First-principles data

When CoSb<sub>2</sub>O<sub>3</sub>Cl<sub>2</sub> (P-1, No. 2) is calculated with r2SCAN+U+rVV10, the ⟨q<sub>Bader</sub>⟩(Co) is 1.39 e, the ⟨q<sub>Bader</sub>⟩(Sb) is 1.93 e, the ⟨q<sub>Bader</sub>⟩(O) is -1.29 e and the ⟨q<sub>Bader</sub>⟩(Cl) is -0.69 e.
When the scandium nickel silicide Sc<sub>12</sub>Ni<sub>6</sub>Si (Im-3, No. 204) is calculated with r²SCAN, the ⟨q<sub>Bader</sub>⟩(Sc) is 1.26 e, the ⟨q<sub>Bader</sub>⟩(Ni) is -1.94 e and the ⟨q<sub>Bader</sub>⟩(Si) is -2.54 e.
When KMg2(HPO4)(PO4)·15H2O (P1) is calculated with r2SCAN+rVV10, the ⟨q<sub>Bader</sub>⟩(K) is 0.89 e, the ⟨q<sub>Bader</sub>⟩(Mg) is 1.78 e, the ⟨q<sub>Bader</sub>⟩(H) is 0.64 e, the ⟨q<sub>Bader</sub>⟩(P) is 3.86 e and the ⟨q<sub>Bader</sub>⟩(O) is -1.39 e.
When the Sc-Mg-Ga compound ScMgGa<sub>2</sub> (Cmcm, No. 63) is calculated with r²SCAN, the ⟨q<sub>Bader</sub>⟩(Sc) is 1.47 e, the ⟨q<sub>Bader</sub>⟩(Mg) is 1.52 e and the ⟨q<sub>Bader</sub>⟩(Ga) is -1.50 e.
We ran r²SCAN on the Sr-Ir-Ga compound Sr<sub>3</sub>Ir<sub>2</sub>Ga<sub>3</sub> (Cmcm, No. 63) and found that its ⟨q<sub>Bader</sub>⟩(Sr) is 1.31 e, its ⟨q<sub>Bader</sub>⟩(Ir) is -1.66 e and its ⟨q<sub>Bader</sub>⟩(Ga) is -0.21 e.
When the Hf-In compound HfIn (C2/m, No. 12) is calculated with r²SCAN, the ⟨q<sub>Bader</sub>⟩(Hf) is 0.70 e and the ⟨q<sub>Bader</sub>⟩(In) is -0.70 e.
We ran r²SCAN on Na<sub>3</sub>Ir(NO<sub>2</sub>)<sub>6</sub> (R-3m, No. 166) and found that its ⟨q<sub>Bader</sub>⟩(Na) is 0.91 e, its ⟨q<sub>Bader</sub>⟩(Ir) is 1.34 e, its ⟨q<sub>Bader</sub>⟩(N) is 0.47 e and its ⟨q<sub>Bader</sub>⟩(O) is -0.57 e.
We ran r2SCAN+rVV10 on cubic Rb2LiSbCl6 (No. 225) and found that its ⟨q<sub>Bader</sub>⟩(Rb) is 0.89 e, its ⟨q<sub>Bader</sub>⟩(Li) is 0.91 e, its ⟨q<sub>Bader</sub>⟩(Sb) is 1.72 e and its ⟨q<sub>Bader</sub>⟩(Cl) is -0.74 e.
We ran r2SCAN+rVV10 on C7H8S (P21/c) and found that its ⟨q<sub>Bader</sub>⟩(C) is -0.05 e, its ⟨q<sub>Bader</sub>⟩(H) is 0.05 e and its ⟨q<sub>Bader</sub>⟩(S) is -0.01 e.
We ran r²SCAN on the radium lutetium ruthenium oxide Ra<sub>2</sub>LuRuO<sub>6</sub> (Fm-3m, No. 225) and found that its ⟨q<sub>Bader</sub>⟩(Ra) is 1.62 e, its ⟨q<sub>Bader</sub>⟩(Lu) is 2.17 e, its ⟨q<sub>Bader</sub>⟩(Ru) is 2.10 e and its ⟨q<sub>Bader</sub>⟩(O) is -1.25 e.
We ran r2SCAN+rVV10 on Ga2Te2ICl (Cm) and found that its ⟨q<sub>Bader</sub>⟩(Ga) is 0.90 e, its ⟨q<sub>Bader</sub>⟩(Te) is -0.41 e, its ⟨q<sub>Bader</sub>⟩(I) is -0.37 e and its ⟨q<sub>Bader</sub>⟩(Cl) is -0.60 e.
We ran r2SCAN+rVV10 on C<sub>17</sub>H<sub>19</sub>Co (P2<sub>1</sub>, No. 4) and found that its ⟨q<sub>Bader</sub>⟩(Co) is 0.68 e, its ⟨q<sub>Bader</sub>⟩(C) is -0.08 e and its ⟨q<sub>Bader</sub>⟩(H) is 0.04 e.